First-principles data

| formula | system | method | remark | mean net atomic charge (Bader) of added Cl with 1 Hf neighbors [e] | average Cl–Hf bond length of added Cl bonded to 1 Hf [angstrom] |
|---|---|---|---|---|---|
| initially bare amorphous HfO2, after adsorbing 7.5 HCl per nm² | 1.20 nm² cell | r²SCAN+rVV10 | a rebuilt layer, which a real surface needn't reach; one patch of a glass that a learned potential made | -0.65 | 2.401 |